Simulation summary

- gaseous RhBr3, name: rhodium tribromide: binary-encounter-Bethe (BEB) theory on Hartree-Fock orbitals with an ωB97M-V threshold (remark: not checked against measurements; a ground state's spin is unsure) electron-impact ionization rate coefficient (Maxwellian electrons, kT = 2 eV) 5.5e-16 m³/s, electron-impact ionization rate coefficient (Maxwellian electrons, kT = 3 eV) 4.4e-15 m³/s
- glassy InGaZnO₄, O atom (bonded to 3 In and 1 Ga; 3.62 Å from the defect) at an O vacancy with one H 2.3 Å away (charge +1; as H on metal; the missing O was bonded to 1 In, 1 Ga and 2 Zn; the metals nearest to the vacant site are Ga at 2.0 Å, Zn at 2.2 Å, Zn at 2.4 Å, In at 3.0 Å and Ga at 3.1 Å): HSE06 on r²SCAN geometries (remark: such values missed their lab check; a learned potential made the glass) quadrupole coupling C_Q of ¹⁷O -2.56 MHz